Q: What does DFT (r2SCAN) give for Mg5In4Ga [P4/mmm]?
A: The mean Bader basin volume (Mg) is 7.9 Å³, the mean Bader basin volume (In) is 36.5 Å³ and the mean Bader basin volume (Ga) is 33.2 Å³.

Task: estimate the DFT (r2SCAN) result for half-Heusler TaIrGe.
Answer: mean Bader basin volume (Ta) 14.3 Å³, mean Bader basin volume (Ir) 22.7 Å³ and mean Bader basin volume (Ge) 16.6 Å³

Task: estimate the DFT (r2SCAN) result for Ca2Cu3Si [Cm].
Answer: mean Bader basin volume (Ca) 13.6 Å³, mean Bader basin volume (Cu) 19.9 Å³ and mean Bader basin volume (Si) 22.8 Å³

Task: estimate the r2SCAN+U result for Rb₂AlPu₃O₁₂ [#12].
Answer: mean Bader basin volume (Rb) 30.2 Å³, mean Bader basin volume (Al) 3.2 Å³, mean Bader basin volume (Pu) 13.6 Å³ and mean Bader basin volume (O) 15.8 Å³

Q: What does DFT (r2SCAN) give for Ca₂RhSi₂ [#12]?
A: The mean Bader basin volume (Ca) is 14.1 Å³, the mean Bader basin volume (Rh) is 23.8 Å³ and the mean Bader basin volume (Si) is 25.3 Å³.

Q: What does DFT (r2SCAN) give for Ru₂AlAs [#123]?
A: The mean Bader basin volume (Ru) is 17.5 Å³, the mean Bader basin volume (Al) is 5.1 Å³ and the mean Bader basin volume (As) is 13.7 Å³.

Q: What does DFT (r2SCAN) give for Ba₂CrTaS₆ [#225]?
A: The mean Bader basin volume (Ba) is 25.6 Å³, the mean Bader basin volume (Cr) is 9.5 Å³, the mean Bader basin volume (Ta) is 11.7 Å³ and the mean Bader basin volume (S) is 25.3 Å³.

Q: What does r2SCAN+U+rVV10 give for Fe(SO₄)₂ [#12]?
A: The mean Bader basin volume (Fe) is 7.5 Å³, the mean Bader basin volume (S) is 3.4 Å³ and the mean Bader basin volume (O) is 14.6 Å³.

Q: What does DFT (r2SCAN) give for La₃Cu₈Ga₃ [#12]?
A: The mean Bader basin volume (La) is 21.6 Å³, the mean Bader basin volume (Cu) is 16.2 Å³ and the mean Bader basin volume (Ga) is 18.3 Å³.

Task: estimate the r2SCAN+rVV10 result for CuC₃H₆S₃I [#2].
Answer: mean Bader basin volume (Cu) 14.6 Å³, mean Bader basin volume (C) 10.6 Å³, mean Bader basin volume (H) 6.3 Å³, mean Bader basin volume (S) 25.6 Å³ and mean Bader basin volume (I) 41.6 Å³

Task: estimate the DFT (r2SCAN) result for Ag5PS4Br2 [Amm2].
Answer: mean Bader basin volume (Ag) 20.7 Å³, mean Bader basin volume (P) 11.0 Å³, mean Bader basin volume (S) 24.0 Å³ and mean Bader basin volume (Br) 29.9 Å³

Q: What does DFT (r2SCAN) give for La₂CrPdAs₂O₂ [#115]?
A: The mean Bader basin volume (La) is 19.7 Å³, the mean Bader basin volume (Cr) is 12.7 Å³, the mean Bader basin volume (Pd) is 19.9 Å³, the mean Bader basin volume (As) is 25.5 Å³ and the mean Bader basin volume (O) is 13.4 Å³.

Task: estimate the r2SCAN+rVV10 result for C₅H₈O₃S₂ [#14].
Answer: mean Bader basin volume (C) 8.0 Å³, mean Bader basin volume (H) 5.7 Å³, mean Bader basin volume (O) 16.0 Å³ and mean Bader basin volume (S) 27.8 Å³

Q: What does DFT (r2SCAN) give for Mg6RhPt2 [P-3m1]?
A: The mean Bader basin volume (Mg) is 6.2 Å³, the mean Bader basin volume (Rh) is 27.3 Å³ and the mean Bader basin volume (Pt) is 43.1 Å³.

Task: estimate the DFT (r2SCAN) result for CaPd₃F₉ [#9].
Answer: mean Bader basin volume (Ca) 11.8 Å³, mean Bader basin volume (Pd) 15.9 Å³ and mean Bader basin volume (F) 13.9 Å³

Task: estimate the r2SCAN+rVV10 result for K₆Na₃AlSb₄ [#194].
Answer: mean Bader basin volume (K) 24.2 Å³, mean Bader basin volume (Na) 11.9 Å³, mean Bader basin volume (Al) 15.2 Å³ and mean Bader basin volume (Sb) 66.7 Å³